Calculated properties

r²SCAN-D4/SMD//B3LYP-D4 predicts that the Si–O bond-breaking reaction between the F⁻ ion and Si(OH)3-OH under aqueous conditions (1 M etchant, 6 more waters treated explicitly, associative channel) (remark: this method missed its lab check; the change with temperature is unreliable) has a base-10 logarithm of the per-bond Eyring rate in s⁻¹ at 80 °C and an etchant concentration of 1 mol L⁻¹ of 2.9.

HSE06//r²SCAN+rVV10 predicts that 4H-SiC(0001), with one H on each top Si atom, after replacing 3.1 H per nm² by I (0.98 nm² cell) (remark: on the hexagonally stacked one of this polytype's two terraces; r2SCAN+rVV10 missed its lab check on level shifts) has a vacuum level offset between the modified and unmodified surfaces (modified minus unmodified), referenced to the bulk-like region of the slab of 0.31 eV.

rev-vdW-DF2 gives Ta(CH3)(NH) adsorbed on N-terminated ε-TaN(10-11) (remark: this method missed its lab check) a formation energy taking Ta(s), CH4(g), NH3(g) and H2(g) as the reference states of -1.07 eV.

ωB97M-V/C-PCM//B3LYP-D4 predicts that the aqueous cleavage of the Si-Si bond of SiH(OSiH3)2-SiH3 (a cluster model of silicon's native oxide) by acid hydrolysis with H3O⁺ (adduct-free direct pathway, 1 M etchant, 3 added explicit waters) (remark: this method missed its lab check; probably too high, as the hydronium must stay beside the bond) has a G_rel of the reactant complex (RC) at 25 °C, with the infinitely separated reactants set to zero of 49.6 kJ mol⁻¹, a free-energy barrier from the separated reactants for Si–O bond formation and Si–Si bond cleavage with 2 hydrogen transfers at 25 °C of 168.2 kJ mol⁻¹ and a ΔG(separated reactants → product complex) at 25 °C of -66.8 kJ mol⁻¹.

r²SCAN+rVV10 gives the band of the umbrella of CH3 bonded to Al (2 modes per cell) at the reacting site after the step Hf-O-H* + AlMe3 → Hf-O-AlMe2* + CH4 (earlier: HfCl4 binds at O-H and loses Cl as HCl, then H2O replaces the grafted group's Cl with OH, releasing HCl (three times)) on low-cristobalite SiO2(101) (single-silanol coverage: 4.9 nm⁻²) (computational cell 1.6 nm² in area) (remark: such values missed their lab check in r2SCAN+rVV10; the product may have lower forms) an intensity-weighted band center in the harmonic approximation of 1194 cm-1 and a harmonic wavenumber after deuteration (H → D) of 936 cm-1.

PBEsol ΔSCF on r²SCAN+rVV10 geometries predicts that an O atom (bonded to C and Ti, and to Cu of the surface; one of 3 alike) of intact adsorbed Ti(OiPr)4 on bare Cu(111) surface (surface concentration Γ = 0.67 nm⁻²) (remark: its lab check passed, but had no case like this) has a BE(O 1s) relative to the Fermi edge with single-line experimental calibration of 531.69 eV.

LAK on r²SCAN geometries gives an O atom (bonded to 3 In and 1 Zn at 2.04 to 2.24 Å) in amorphous oxide of In and Zn in the atomic ratio 2:1 (undefected host, quenched structure no. 3) (remark: such values missed their lab check; a learned potential made the glass) a ¹⁷O quadrupole coupling constant (C_Q) of -1.14 MHz.

rev-vdW-DF2 predicts that dissociation of adsorbed Al(N(CH3)2)(C2H5) into adsorbed Al(C2H5) and adsorbed N(CH3)2 on Al-terminated D023-ZrAl3(110) (remark: this method puts whole depositions too far uphill) has a ΔEr (each adsorbed species calculated separately) of -0.08 eV.

LAK on r²SCAN geometries predicts that an O atom (bonded to 1 In and 3 Zn at 1.92 to 2.30 Å) in In-Ga-Zn oxide (amorphous, 1:1:4 metal atomic ratio) (undefected host, quenched structure no. 5) (remark: such values missed their lab check; a learned potential made the glass) has a ¹⁷O quadrupole coupling constant (C_Q) of -1.86 MHz.

r2SCAN meta-GGA predicts that Tl substituting for Au at the Σ9 (221)[1-10] symmetric tilt grain boundary in fcc Au (0.51 nm² of GB area per Tl atom, stretched perpendicular to the GB plane at 0 K, in-plane lattice parameters fixed, bicrystal of 76 sites, 5.8 Å minimum width, GBs 13 Å apart, strain measured from the undoped bicrystal length, tension taken as positive) (remark: a rearranged structure's, as it has already given way in part) has a σnn(ε = 9%) of 5.3 GPa, a σnn(ε = 12%) of 6.5 GPa, a σnn(ε = 13.5%) of 6.8 GPa, a σnn(ε = 14.25%) of 7.0 GPa and a σnn(ε = 15%) of 6.5 GPa.

optB88-vdW//rev-vdW-DF2 predicts that the RhCl(a) → Rh(a) + Cl(a) dissociation step on the Rh(100) facet (remark: this method puts whole depositions too far uphill) has a ΔEr (each adsorbed species calculated separately) of -0.20 eV.

DFT (PBEsol) predicts that the band of the skeletal bend at CH bonded to two C (mixed with the bend of CH bonded to two C; the higher in wavenumber of 2 such; one mode per cell) at the reacting site after the step RuCp2 → Ru(C5H5)* + C5H5* on pristine Al(111) (computational cell 1.1 nm² in area) (remark: not checked against measurements; the product may have lower forms) has an absolute IR intensity A per cell (E-field perpendicular to the surface) of 2.0 km/mol.

PBEsol ΔSCF on r²SCAN+rVV10 geometries gives a surface Hf atom (bonded to 4 O, and to 2 O of the adsorbate; 0.8 Å below the adsorbate-free surface's top heavy atom) beside intact adsorbed Mo(CO)6 on bare monoclinic HfO2(001) (coverage 0.95 per nm²) (remark: its lab check passed, but had no case like this; the surface is metastable, as it has a lower form; a bond of the surface opens; less sure, as electrons probably drifted into a level that the hole pulls down; less sure for a transition metal in a compound) a Hf 4f7/2 binding energy shift relative to the substrate peak of 0.16 eV.

r2SCAN meta-GGA predicts that a Ga atom (bonded to 6 O; 3.48 Å from the defect) at interstitial H (charge -1; as H on metal; nearest metals In at 1.8 Å, In at 2.1 Å, In at 3.1 Å, Ga at 3.3 Å and Ga at 3.3 Å) in amorphous oxide of In and Ga in the atomic ratio 1:1 (remark: not checked against measurements; a learned potential made the glass; usually not the lowest form at this charge; includes a lasting rearrangement of the glass; without the cell's charged background, about 0.2 eV higher per unit of positive charge; with the core hole its sign may differ) has a Ga 1s XPS binding energy shift (initial-state approximation) referenced to the mean of all Ga sites in the defect-free film of -0.27 eV and an initial-state contribution to the Ga 1s binding energy shift, referenced to the same atom with no defect present of 0.19 eV.

HSE06 hybrid DFT predicts that the Ni_Mg defect in MgO (magnesium monoxide) (charge +1, spin 1/2, about D4h symmetry, nucleus: O with 5 Mg at 2.09 to 2.11 Å and 1 Ni at 2.13 Å, 2.13 Å from the atom with the most spin, mean of 2 alike) has a p-projected spin magnetization within the atom's PAW sphere of 0.074 electrons.

r2SCAN meta-GGA predicts that a Ga atom (bonded to 4 O; to 5 O without the defect; 1.89 Å from the defect) at an O vacancy (charge +2; the missing O was bonded to 1 In, 1 Ga and 1 Zn; nearest metals Ga at 1.9 Å, Zn at 2.0 Å, In at 2.6 Å, Ga at 3.3 Å and Ga at 3.3 Å) in amorphous In-Ga-Zn oxide (In:Ga:Zn = 2:1:2) (remark: not checked against measurements; a learned potential made the glass; includes a lasting rearrangement of the glass; without the cell's charged background, about 0.2 eV higher per unit of positive charge; with the core hole its sign may differ) has a Ga 1s XPS binding energy shift (initial-state approximation) referenced to the mean of all Ga sites in the defect-free film of -0.07 eV and an initial-state contribution to the Ga 1s binding energy shift, referenced to the same atom with no defect present of 0.11 eV.

r2SCAN meta-GGA gives a Zn atom (bonded to 3 O; 3.68 Å from the defect) at an O vacancy holding one H (charge -1; as H on metal; the missing O was bonded to 3 In and 1 Zn; nearest metals In at 2.0 Å, In at 2.1 Å, Zn at 2.4 Å, Zn at 3.2 Å and Zn at 3.2 Å) in In-Ga-Zn oxide (amorphous, 2:1:3 metal atomic ratio) (remark: not checked against measurements; a learned potential made the glass; it may ionize in a larger cell; metals trap two of the electrons, and in HSE06 such forms are almost never as stable as charge +1; includes a lasting rearrangement of the glass; without the cell's charged background, about 0.2 eV higher per unit of positive charge; with the core hole its sign may differ) a Zn 1s XPS binding energy shift (initial-state approximation) referenced to the mean of all Zn sites in the defect-free film of 0.23 eV and an initial-state contribution to the Zn 1s binding energy shift, referenced to the same atom with no defect present of -0.77 eV.

rev-vdW-DF2//r²SCAN+rVV10 gives the removal of one surface atom as GaBr3(g) on clean (10-10) surface of GaN following HBr adsorption to a coverage of 6.1 molecules/nm² (periodic surface cell, 0.99 nm² in area) (remark: not checked against measurements; an upper bound) an energy cost of removal at the easiest site found, with any ligands abstracted from the surface of 4.37 eV.

PBEsol on HSE06 geometries gives the As_Ge defect in rutile germanium oxide (P42/mnm, No. 136) (charge 0, spin 1/2, about D2h symmetry, nucleus: As with 6 O at 1.93 to 1.96 Å, part of the defect and with the most spin) (remark: this charge is never the stable one) a N↑ − N↓ in the atom's Voronoi cell of 0.230 electrons.

r²SCAN+rVV10 predicts that the reaction Se-Se + H2 → Se-H + H-Se of one molecule with one Se-Se bond in GeSe2 glass (2 typical bonds, averaged) (remark: barely checked against measurements; a learned potential made the glass; probably about 0.2 eV too low, to judge by coupled cluster on molecules) has an energy of the activated complex relative to the free gas and the bare glass of 1.77 eV and a ΔE‡ relative to the molecule's lowest minimum beside the bond of 1.77 eV.

PBE0-D3(BJ)//ωB97X-D3(BJ) predicts that the gas-phase ion-pair formation e⁻ + CoCp(C2Me2)(CO) → CoCp(C2Me2)⁻ + CO⁺ + e⁻ (C2Me2: 2-butyne) (remark: not checked against measurements; the double hybrid and the other functionals disagree) has an Eth (thermochemical, 0 K) of 14.18 eV.

LAK on r²SCAN geometries gives an O atom (bonded to 1 Ga and 3 Zn at 1.91 to 2.02 Å) in amorphous Ga-Zn oxide (Ga:Zn = 1:2) (defect-free, quenched sample 4) (remark: such values missed their lab check; a learned potential made the glass; the sign means little, as η is near 1) a ¹⁷O quadrupole coupling constant (C_Q) of 1.55 MHz.

HISS + transition-state theory with a kT/h prefactor gives O-vacancy defect near the interface of an amorphous HfO2 film on amorphous In3GaZn2O8 (2.0 Å into the amorphous In3GaZn2O8 from interface 2, total charge 0, reaction: the O vacancy + H2 → 2 H on its cations) (remark: one path at one site in one model; only one step of a longer route, starting from an intermediate; not checked against measurements) a common logarithm of the forward rate coefficient in s⁻¹, with zero-point correction, at 125 °C of 6.8, a common logarithm of the forward rate coefficient in s⁻¹, with zero-point correction, at 400 °C of 9.5, a log10 kr (s⁻¹, ZPE-corrected, T = 125 °C) of 2.0 and a log10 kr (s⁻¹, ZPE-corrected, T = 400 °C) of 6.7.

TASK on r²SCAN geometries gives InP (F-43m) with B on 1.56% of the In sites (3.1×10²⁰ cm⁻³) (periodic array of neutral dopants, at the undoped r2SCAN+rVV10 lattice, no spin-orbit coupling) (remark: not checked against measurements) an impurity scattering potential for electrons (rms matrix element times cell volume) at q = 0.93 Å⁻¹ and 0.88 eV from the conduction band edge of 250 eV Å³.